(001)-oriented CaYAgS3 surface [P21/m, monoclinic], 8.8 Å thin film
functional: HSEsol
electron affinity χ: 3.52 eV